Simulation summary

Within rev-vdW-DF2, the band of the C-H stretch of CH2 bonded to C and N (the 2nd highest in wavenumber of 3 such; 3 modes per cell) at the reacting site after the step Hf(NEtMe)4 → Hf(NEtMe)3* + NEtMe* on β-Si$_3$N$_4$(0001) with no adsorbed species (cell area 1.5 nm²) (remark: such values missed their lab check in r2SCAN+rVV10; the product may have lower forms) is found to have a harmonic wavenumber (intensity-weighted mean) of 2929 cm-1.

An Ag$_{i}$ center in alpha-quartz silica was studied in r²SCAN, where its Bader charge of the Ag atom (defect charge +2) equals 1.07 e, its Bader charge of the Ag atom (defect charge +1) equals 0.70 e and its Bader charge of the Ag atom (defect charge -1) equals -0.15 e.

Within PBEsol on HSE06 geometries, the Zn$_{Si}$-Cu$_{i}$ associate in silicon (Si) (charge 0, spin 1/2, about Cs symmetry, nucleus: Cu with 1 Zn at 2.32 Å and 7 Si at 2.52 to 2.89 Å, part of the defect, 2.53 Å from the atom with the most spin) (remark: not checked against measurements; the sign means little, as η is near 1) is found to have a quadrupole coupling eQVzz/h of ⁶³Cu of -5.89 MHz.

Within LAK on r2SCAN geometries, an O atom (bonded to 1 In, 1 Ga and 2 Zn; 3.32 Å from the defect) at an O vacancy (charge 0; the missing O was bonded to 3 In and 1 Ga; nearest metals Ga at 1.4 Å, In at 1.9 Å, In at 2.2 Å, In at 2.6 Å and Ga at 3.4 Å) in amorphous InGaZnO4 (remark: such values missed their lab check; a learned potential made the glass) is found to have a quadrupole coupling C_Q of ¹⁷O of -2.68 MHz.

An O atom (bonded to 3 In and 1 Zn; 3.11 Å from the defect) at an O vacancy holding one H (charge -1; as H on metal; the missing O was bonded to 3 In and 1 Zn; nearest metals In at 1.9 Å, In at 2.2 Å, In at 2.2 Å, In at 2.4 Å and Zn at 2.9 Å) in a-InGaZnO (In:Ga:Zn = 4:2:3) was studied in r²SCAN (remark: such values missed their lab check; a learned potential made the glass; it may ionize in a larger cell; metals trap two of the electrons, and in HSE06 such forms are almost never as stable as charge +1), where its quadrupole coupling C_Q of ¹⁷O equals 2.24 MHz and its field-gradient asymmetry η equals 0.51.

the reaction 3 Rh(CH2CHCH2)(CO)2(g) + 4 SiH3CH3(g) → Rh3Si4(s) + 13/3 CH3CHCH2(g) + 6 CO(g) + 13/2 H2(g) was studied in rev-vdW-DF2 (remark: this method missed its lab check, putting depositions too far uphill), where its electronic reaction energy equals -0.86 eV, its reaction free energy with each gas at 1 bar (200 °C) equals -7.12 eV, its reaction free energy with each gas at 1 bar (300 °C) equals -8.30 eV and its reaction free energy with each gas at 1 bar (400 °C) equals -9.48 eV.

A Ga atom (bonded to 4 O; 2.67 Å from the defect) at an O vacancy (charge 0; the missing O was bonded to 2 Ga and 1 Zn; nearest metals Zn at 1.6 Å, Ga at 1.6 Å, Ga at 2.7 Å, Zn at 3.7 Å and Ga at 3.7 Å) in amorphous Ga-Zn-O with Ga:Zn = 1:1 was studied in LAK on r2SCAN geometries (remark: such values missed their lab check; a learned potential made the glass), where its quadrupole coupling C_Q of ⁷¹Ga equals -21.3 MHz.

Within RPBE//rev-vdW-DF2, the reaction 1/2 Ru(s) + RuOF4(g) → 1/2 RuO2(s) + RuF4(g) (remark: this method missed its lab check, putting depositions too far uphill) is found to have an electronic reaction energy of 0.09 eV, a reaction free energy with each gas at 1 bar (200 °C) of -0.01 eV, a reaction free energy with each gas at 1 bar (300 °C) of -0.03 eV and a reaction free energy with each gas at 1 bar (400 °C) of -0.05 eV.

an isolated neutral V–In atom pair (lowest electronic state obtained, classical binary collision, repulsive part of the potential only, energy in the centre-of-mass frame) was studied in scalar-relativistic CCSD(T) (remark: not checked against measurements; less sure, as one determinant describes the pair poorly), where its momentum-transfer cross section (at 100 eV) equals 4.49 Å², its momentum-transfer cross section (at 300 eV) equals 2.68 Å², its momentum-transfer cross section (at 1000 eV) equals 1.42 Å² and its momentum-transfer cross section (at 3000 eV) equals 0.739 Å².

Within r2SCAN+rVV10//rev-vdW-DF2, adsorbed SiF$_2$ on Mo(110) with preadsorbed Si at 14.3 atoms/nm² (surface cell area 1.12 nm²) (remark: the same calculation in rev-vdW-DF2 missed its lab check on clean surfaces) is found to have an adsorption energy (negative if bound) of -2.12 eV and a change in adsorption energy from the clean surface (positive if weaker) of 0.77 eV.

Within r2SCAN + T-matrix and Boltzmann transport, N on As's site in zinc-blende InAs (F-43m) (neutral, 1e20 defects/cm³, 300 K, relaxation-time approximation) (remark: this method missed its lab check; the host's gap nearly or wholly closes in this functional) is found to have a phonon frequency (below which 50% of the heat is carried) of 0.98 THz and a phonon mean free path (below which 50% of the heat is carried) of 390 nm.

Within transition-state theory on rev-vdW-DF2//r2SCAN+rVV10, MoCl5 adsorbed on a full inhibitor layer of ethanol (bound by EtOH + OH* → C2H5O* + H2O; 3.4 per nm²), less one molecule per cell, on amorphous MoO$_3$ with 4.1 OH/nm² (model of the native oxide on Mo) (cell footprint 1.46 nm², gas pressure set to 10 Pa) (remark: not checked against measurements; one patch of a glass that a learned potential made; with estimated vibrations) is found to have a log10 of the equilibrium fractional coverage by the intact molecule, ignoring reactions (400 °C) of -4.9.

gaseous TiF4(NCMe) (NCMe: acetonitrile) was studied in PBE0-D3(BJ), where its Ti-F distance (centre to ligand) equals 1.752 Å, its Ti-N distance (centre to ligand) equals 2.329 Å, its intrinsic atomic orbital charge on the central Ti equals 1.75 e and its Bader charge on the central Ti equals 2.50 e.

single Na atom on a suspended 1T-PtSe$_2$ monolayer containing a single Pt vacancy (adsorbed from above) was studied in r2SCAN+rVV10, where its Bader charge of Na equals 0.86 e, its Hirshfeld moment of Na equals 0.01 μB, its net spin moment equals 1 μB and its shortest Na-Se distance equals 2.78 Å.

Within PBE0-D3(BJ)//ωB97X-D3(BJ), gaseous MoF3Cl2⁻ (triplet, anion of: dichlorotrifluoromolybdenum) (remark: the singlet is spin-contaminated, so the true gap is probably about twice this) is found to have an electronic energy of the singlet relative to the triplet of 0.34 eV.

Within r2SCAN ΔSCF on r2SCAN+rVV10 geometries, an Al atom (in CH3AlCl; bonded to C and Cl, and to 3 Rh of the surface) of reacted AlMe2Cl (split into CH3AlCl (on Rh) and CH3 (on Rh)) on bare Rh(111) slab (adsorbed at an areal density of 1.01/nm²) (remark: its lab check passed, but had no case like this; its calibration, in a metal, may not carry over; other products may be lower) is found to have a core-level Al 2p3/2 binding energy (from the Fermi level, calibrated to one measured line) of 72.62 eV.